Calculated properties

A sheet of FeOCl [Pmmn] (2 layers) was studied in LDA+U, where its theoretical E$_{g}$ equals 1.0 eV. Experiment gives bulk FeOCl (Pmmn) a band gap of 1.9 eV.
The (100) surface of CsCNS [Pnma] (4.1 Å film) was studied in DFT (r2SCAN), where its ionization potential equals 6.1 eV.
A neutral vacancy on the zirconium sublattice ($\mathrm{V_{Zr}}$) in ordered Hf$_{0.5}$Zr$_{0.5}$N [P$\bar{6}$m2] (36 atoms per supercell) was studied in DFT-PBE, where its mean radial displacement of the defect's first coordination shell (positive outward) equals 0.097 Å and its maximum host-atom displacement equals 0.099 Å.
The (110) face of AlRu$_{2}$Nb [P4/mmm] (4.4 Å slab) was studied in DFT-PBE, where its mean nearest-neighbour distance equals 2.579 Å, its z$_{max}$ − z$_{min}$ of the slab's atomic positions equals 2.320 Å and its minimum interatomic distance equals 2.570 Å.